{"compound": "amorphous In-Ga-Zn-O (In:Ga:Zn = 3:1:1)", "system": "In atom (with a share of the trapped electrons; neighbours O at 2.22, 2.25, 2.29 and 2.44 Å; nearest metal Ga at 2.60 Å; 2.46 Å from the defect) at an O vacancy holding one H (charge -1; as H on metal; the missing O was bonded to 4 In; nearest metals In at 2.2 Å, In at 2.3 Å, In at 2.5 Å, In at 2.6 Å and Ga at 3.5 Å)", "method": "HSE06 ΔSCF on r2SCAN geometries", "remark": "not checked against measurements; a learned potential made the glass; it may ionize in a larger cell; metals trap two of the electrons, and in HSE06 such forms are almost never as stable as charge +1; without the cell's charged background, about 0.2 eV higher per unit of positive charge", "In 3d BE shift vs. mean In BE of the defect-free film [eV]": -0.19}
{"compound": "Al on Zr's site near the interface of amorphous ZrO2 on amorphous Al2O3", "system": "1.3 Å into the amorphous ZrO2 from interface 1, at a site bonded to 7 O, Fermi level at the VBM of amorphous ZrO2, against fcc Al and hcp Zr", "method": "HSE06", "remark": "one site in one model; a hybrid's energy for a metal is a doubtful reference; not checked against measurements", "defect formation energy in charge state -1 [eV]": 5.47}
{"compound": "non-crystalline Ga-Zn oxide of metal composition Ga:Zn = 1:5", "system": "Zn atom (bonded to 4 O; 3.71 Å from the defect) at an O vacancy (charge 0; the missing O was bonded to 1 Ga and 3 Zn; nearest metals Zn at 1.5 Å, Zn at 1.6 Å, Zn at 1.6 Å, Ga at 2.6 Å and Zn at 3.2 Å)", "method": "r²SCAN", "remark": "such values missed their lab check; a learned potential made the glass", "⁶⁷Zn quadrupolar coupling constant C_Q [MHz]": -9.6, "η (EFG)": 0.37}
{"compound": "single adatom of Ru on Ta(110) with one quarter of its top-layer sites taken by Ge", "method": "GGA-PBEsol", "remark": "the same calculation in r2SCAN+rVV10 missed its lab check on metal adatoms; the clean slab's structure differs between functionals; the added element's arrangement is assumed", "Ead, free-atom reference (negative for exothermic adsorption) [eV]": -7.593}
{"compound": "the reaction CNH* → CN* + H* on Al/Cu-terminated θ-CuAl2(101)", "method": "harmonic transition-state theory on optB88-vdW//rev-vdW-DF2", "remark": "the same calculation in rev-vdW-DF2 missed its lab check on barriers; a much lower path may exist", "log10 k_fwd (s⁻¹) at 200 °C": 3.1, "log10 k_fwd (s⁻¹) at 300 °C": 5.2, "log10 k_fwd (s⁻¹) at 400 °C": 6.6, "base-10 logarithm of the per-site reverse rate constant in s⁻¹ at 300 °C and unit coverages": 2.9}
{"compound": "non-crystalline Ga-Zn oxide of metal composition Ga:Zn = 5:1", "system": "O atom (bonded to 3 Ga; 3.01 Å from the defect) at an O vacancy holding two H (charge +2; as one H on metal and a hydroxyl; the missing O was bonded to 2 Ga and 1 Zn; nearest metals Ga at 1.8 Å, Ga at 2.1 Å, Zn at 2.5 Å, Ga at 2.9 Å and Ga at 3.1 Å)", "method": "HSE06 on r2SCAN geometries", "remark": "such values missed their lab check; a learned potential made the glass", "¹⁷O quadrupole coupling C_Q (eQV_zz/h) [MHz]": 6.22}
{"compound": "otherwise clean InN(11-20) surface", "system": "reaction H2O(g) + CH3* → OH* + CH4(g) (exchange with a surface group; the molecule's H atom bonds to the surface group's C atom, and the rest of the molecule stays on the surface) at a surface In atom, neighbouring N site occupied by H, cell area 1.40 nm²", "method": "r2SCAN+rVV10", "Bader charge of reacting In (TS) [e]": 1.56, "Bader charge of reacting C (TS) [e]": -0.47, "Bader charge of reacting O (TS) [e]": -1.23, "Bader charge of reacting H (TS) [e]": 0.43}
{"compound": "an O vacancy with added 2 F near the interface of SiO2 on Si0.5Ge0.5(001) strained to Si", "system": "0.3 Å into the Si0.5Ge0.5 from interface 1", "method": "r²SCAN", "remark": "one site in one model; shallow levels aren't counted", "stable charge state across the Si₀.₅Ge₀.₅ band gap [e]": 0.00}
{"compound": "clean Ru(0001)", "system": "surface Ru atom (bonded to 9 Ru, and to Cl of the adsorbate; level with the adsorbate-free surface's top heavy atom; one of 2 alike) beside intact adsorbed SiMe2Cl2, adsorbed at an areal density of 0.99/nm²", "method": "r2SCAN+rVV10", "remark": "at best metastable, as a reacted form is lower", "shortest Ru–Ru bond [angstrom]": 2.60, "d_max(Ru–Ru) [angstrom]": 2.74, "length of the Ru-Cl bond to the adsorbed species [angstrom]": 2.62}
{"compound": "SiH₃CH₃(ads) → SiH₂CH₃(ads) + H(ads) on C54 TiSi₂(111) (Si termination, C₆H₆ precoverage 1.7 nm⁻²)", "system": "lateral cell area: 1.82 nm²", "method": "harmonic transition-state theory on optB88-vdW//rev-vdW-DF2", "remark": "the same calculation in rev-vdW-DF2 missed its lab check on clean surfaces' barriers; an adsorbed state may be short-lived", "log10 k_fwd (s⁻¹) at 200 °C": 11.8, "log10 k_fwd (s⁻¹) at 300 °C": 11.9, "log10 k_fwd (s⁻¹) at 400 °C": 12.0}
{"compound": "tetragonal perovskite PbTiO₃", "system": "Li incorporated on the Ti sublattice", "method": "DD-RSH-CAM", "remark": "a charge may not be stable", "charge-state transition level (-/2-) referenced to the VBM [eV]": 0.55, "charge-state transition level (-/2-) under the CBM [eV]": 3.31, "charge-state transition level (2-/3-) referenced to the VBM [eV]": 0.76, "charge-state transition level (2-/3-) under the CBM [eV]": 3.10}
{"compound": "α-cristobalite SiO₂(101) with a single-silanol density of 4.9 nm⁻²", "system": "band of the umbrella of CH3 bonded to Si (3 modes per cell) at the reacting site before the step O-SiMe3* + InMe3 → O-InMe2* + SiMe4 (earlier: SiMe3(NMe2) binds at O-H and loses NMe2 as HNMe2), A_cell = 1.6 nm²", "method": "r2SCAN+rVV10", "remark": "such values missed their lab check in r2SCAN+rVV10", "intensity-weighted average harmonic wavenumber [cm-1]": 1272, "vibrational wavenumber in the harmonic approximation with hydrogen exchanged for deuterium [cm-1]": 1013}
{"compound": "O vacancy near the interface of HfO₂/SiO₂ on the (110) surface of Si", "system": "4.8 Å into the amorphous HfO2 from interface 2, the first interface of SiO2 with HfO2, total charge +1, reaction: H in the O vacancy → the vacancy + H on a nearby anion", "method": "HSE06 + transition-state theory with a kT/h prefactor", "remark": "one path at one site in one model; not checked against measurements", "log10(kf/s⁻¹) with zero-point energy correction at 125 °C": -22.2, "log10(kf/s⁻¹) with zero-point energy correction at 400 °C": -7.6}
{"compound": "CH₃OH(ads) → CH₃(ads) + OH(ads) on F-covered Ir(211), initial F coverage 12.8 atoms nm⁻²", "system": "lateral cell area: 1.09 nm²", "method": "rev-vdW-DF2", "remark": "this method missed its lab check on clean surfaces' barriers; the barrier may be far too high, as the path may not begin at the reactant's lowest pose; any barrier to entering the layer is left out", "transition-state energy referenced to the vapor-phase reactant [eV]": 0.21}
{"compound": "zinc-blende ZnS(110) with one H₂S per top-layer Zn, one third dissociated to SH + H", "system": "surface Zn atom (bonded to 3 S, and to Br of the adsorbate; 2.0 Å below the adsorbate-free surface's top heavy atom) beside reacted HBr (split into Br (on Zn) and H (on S)), adsorbed at an areal density of 0.82/nm²", "method": "PBEsol ΔSCF on r2SCAN+rVV10 geometries", "remark": "its lab check passed, but had no case like this; the surface is metastable, as it has a lower form; other products may be lower", "Zn 2p3/2 chemical shift referenced to the substrate's own Zn 2p3/2 line [eV]": -0.11}
{"compound": "C-type Y₂O₃", "system": "Al incorporated on the Y sublattice neighboring Al incorporated on the Y sublattice, charge -1, spin 1/2, on the Y site with 6 O at a mean 2.28 Å and the Y site with 6 O at a mean 2.28 Å, about C1 symmetry, nucleus: Al with 4 O at 1.81 to 1.89 Å, part of the defect, 6.27 Å from the atom with the most spin", "method": "r2SCAN on HSE06 geometries", "remark": "the isotropic part lacks core polarization", "isotropic hyperfine parameter a for ²⁷Al [MHz]": 0.52, "b(²⁷Al) = (A∥ − A_iso)/2 [MHz]": 0.05}
{"compound": "the aqueous equilibrium [Ta(H3SiO4)2(OH)3(H2O)] ⇌ [Ta(H3SiO4)2(OH)4]⁻ + H⁺", "system": "ligand, in any protonation state: silicate", "method": "PBE0-D3(BJ)/SMD//B3LYP-D4 with 12 explicit outer waters", "remark": "the same calculation in ωB97M-V/SMD missed its lab check; the method's mean absolute error on like measurements is 2.2 log units", "pKa value at 25 °C": 0.5}
{"compound": "Si–P bond cleavage of the Si(OH)₃–PH₂ cluster (P-doped Si model) by OH⁻ in water", "system": "explicit solvation by 3 further H2O, 1 mol dm⁻³ etchant, by an associative mechanism", "method": "ωB97M-V/SMD//B3LYP-D4", "remark": "this method missed its lab check", "electronic energy of the product complex relative to the isolated reactants [kJ/mol]": -155.1}
{"compound": "non-crystalline In-Ga oxide of metal composition In:Ga = 2:1", "system": "In atom (neighbours O at 2.11, 2.13, 2.15, 2.24, 2.25 and 2.39 Å; nearest metal In at 3.35 Å; 3.11 Å from the defect) at interstitial H (charge +1; as a hydroxyl; nearest metals Ga at 2.4 Å, In at 2.6 Å, Ga at 2.9 Å, In at 2.9 Å and In at 3.1 Å)", "method": "r²SCAN", "remark": "not checked against measurements; a learned potential made the glass; without the cell's charged background, about 0.2 eV higher per unit of positive charge; with the core hole its sign may differ", "initial-state chemical shift of the In 1s binding energy from its mean in the defect-free film [eV]": 0.39, "initial-state In 1s core-level binding energy shift relative to the same atom in the defect-free structure [eV]": 0.46}
{"compound": "β-Ga₂O₃", "system": "Zn incorporated on the Ga sublattice neighboring Fe incorporated on the Ga sublattice, charge -1, spin 5/2, on the Ga site with 4 O at a mean 1.84 Å and the Ga site with 6 O at a mean 2.00 Å, about C1 symmetry, nucleus: O with 2 Ga at 1.83 Å and 1 Fe at 1.97 Å, 1.97 Å from the atom with the most spin", "method": "HSE06", "site-projected net spin of p character (PAW sphere) [electrons]": 0.074}
{"compound": "hexagonal La2O3", "space_group": "P-3m1", "system": "Co on La's site, net spin 5 μB at charge +1 and 4 μB at charge 0", "method": "r²SCAN", "remark": "such values missed their lab check", "Franck–Condon shift dFC in charge state +1, from the geometry of charge state 0 [eV]": 0.87, "Huang–Rhys factor S for relaxation in charge state +1 from the geometry of charge state 0": 23, "effective phonon energy ħΩ in charge state +1, along the +1/0 configuration coordinate [meV]": 31, "Franck–Condon shift dFC in charge state 0, from the geometry of charge state +1 [eV]": 0.95, "Huang–Rhys factor S for relaxation in charge state 0 from the geometry of charge state +1": 26, "effective phonon energy ħΩ in charge state 0, along the +1/0 configuration coordinate [meV]": 30}
{"compound": "Zn2SnO4", "space_group": "P4122", "system": "interstitial Si, with the pure elements as reservoirs", "method": "HSE06", "remark": "a lower state may be missing; the guest may have taken a host atom's site; not checked against measurements", "midgap formation energy [eV]": -3.71, "stable charge state q at midgap EF [e]": 4, "E_f(q = +4, EF = E_VBM) [eV]": -10.34}
{"compound": "hydroxylated m-HfO₂(001) slab with 7.6 bridge-bonded OH per nm² of surface", "system": "C atom (in C12H29N3Ta; bonded to N and 3 C) of the adsorbed product of the step O-H* + Ta(NtBu)(NEt2)3 → O-Ta(NtBu)(NEt2)2* + HNEt2, adsorbed at an areal density of 0.95/nm²", "method": "r2SCAN+rVV10", "remark": "the product may have lower forms", "d(C–N) [angstrom]": 1.44, "interatomic distance between bonded C atoms [angstrom]": 1.54, "z − z(top heavy atom of the adsorbate-free surface) [angstrom]": 2.8}
{"compound": "hydroxylated α-Al₂O₃(0001) (15.3 bridging OH nm⁻²)", "system": "reaction O-H* + InCp → O-In* + CpH (first ligand exchange), lateral cell size 1.37 nm²", "method": "HSE06-D3(BJ)//r2SCAN+rVV10", "theoretical pre-reaction bandgap of the thin slab with surface states included [eV]": 5.65, "pre-reaction HOMO level of the slab relative to E_vac [eV]": -6.32, "position of the initial slab's lowest empty electronic state relative to E_vac [eV]": -0.67, "theoretical HOMO–LUMO gap of the thin slab at the TS (including surface states) [eV]": 4.60, "theoretical thin-slab band gap including surface states after the reaction and removal of any gaseous product [eV]": 4.35, "E_HOMO (slab, vs. vacuum, after reaction, any gas product removed) [eV]": -5.44}
{"compound": "GaN", "system": "Li incorporated on the Ga sublattice neighboring B incorporated on the Ga sublattice, spin state with total moment 1 μB for defect charge +1 and 0 μB for defect charge 0, metastable form of the defect at charge 0", "method": "HISS + one-dimensional multiphonon theory with HSE06 coupling", "remark": "the same atoms are lower as another defect; other routes probably dominate; such values missed their lab check badly, and real capture can be far faster", "direct multiphonon electron capture cross-section at 300 K, charge state +1 [cm²]": 1.4e-18}
{"compound": "tetragonal (P42/nmc) HfO2 with Y on 12.5% of the cation sites and compensating vacancies on 3.12% of the O sites", "system": "clamped to the polar phase's (111) plane at -2% biaxial strain, in its own lowest orientation, one quasi-random Hf28Y4O62 cell", "method": "r2SCAN+rVV10", "remark": "this method missed its lab check; the tetragonal cell is distorted, and is tetragonal only on average", "film energy relative to the polar orthorhombic phase (Pca2_1) film [meV per formula unit]": -20.2}
{"compound": "intergranular diffusion of N along the Σ5 (210)[001] symmetrical tilt boundary in fcc Au", "method": "GGA-PBEsol", "remark": "the same calculation in r2SCAN missed its lab check", "energy of substitutional N relative to the lowest-energy N configuration there [eV]": 0.08, "energy difference between interstitial N and the most stable state of N there [eV]": 0.00}
{"compound": "Si", "space_group": "Fd-3m", "system": "Hf dopant on the Si lattice site at the Shockley partial with 90° between its line and Burgers vector, Burgers vector 1/6⟨112⟩, line along ⟨110⟩, glide plane (111), core structure: glide set, with the single-period reconstruction, one defect per 15.4 Å of line", "method": "r²SCAN", "nearest-neighbour distance of Hf in the bulk, charge state 0 [angstrom]": 2.58, "Lowdin charge of Hf, bulk defect in charge state 0 [e]": 0.87, "relaxation volume Ω_rel in the bulk for charge state 0 [Å^3]": 14.7}
{"compound": "excess Sc atom in a SiC:H dielectric with 42% H", "system": "average of the lowest-energy sites of the cells", "method": "HSE06 on r2SCAN geometries", "remark": "not checked against measurements; the glass is a bond-switching model; charge or spin leaves the guest in some cells", "charge-state transition level (+/0) referenced to the VBM [eV]": 1.80}
{"compound": "clean Mo(110)", "system": "band of the C-H stretch of CH bonded to two C and Mo (the higher in wavenumber of 2 such; 2 modes per cell) at the reacting site after the step aniline → NHPh* + H* (aniline dissociates at a bond to H), A_cell = 1.1 nm²", "method": "r2SCAN+rVV10", "remark": "not checked against measurements; the product may have lower forms", "integrated IR absorption intensity per cell, polarised along the surface normal [km/mol]": 0.3}
{"compound": "Ga on Si's site near the interface of SiO2 on the polar faces of GaN", "system": "3.5 Å into the amorphous SiO2 from interface 1, the Ga face, (0001), of GaN against SiO2, at a site bonded to 4 O", "method": "HSE06", "remark": "one site in one model", "total spin magnetic moment (q = 0) [Bohr magnetons]": 1, "shortest bond distance from the Ga atom, to a neighbouring O, charge state 0 [angstrom]": 1.776, "Q(Ga) from IAO analysis, charge state 0 [e]": 1.23, "largest Hirshfeld atomic magnetic moment, on O, in charge state 0 [Bohr magnetons]": 0.73}
{"compound": "Ga-on-Hf substitutional defect near the amorphous HfO₂/amorphous In₃GaZn₂O₈ heterointerface", "system": "site in the amorphous HfO₂ film, 1.2 Å off interface 2, CN = 6 (O)", "method": "HSE06", "remark": "one site in one model; a metastable level; this method missed its lab check; includes rebonding", "Franck–Condon (vertical) transition level from charge 0 to -1, above Ev of a-In₃GaZn₂O₈ [eV]": 2.82, "lattice relaxation energy following the vertical 0 → -1 transition [eV]": 1.56, "mass-weighted structural difference between the equilibrium geometries in charge states 0 and -1 [amu^½ Å]": 16.4}